Computed values

## AsP3 (Cm)
r²SCAN+rVV10 results
energy above the convex hull: 29 meV atom⁻¹
cohesive energy of the solid: 3.40 eV atom⁻¹
ρ_calc: 3.37 g/cm³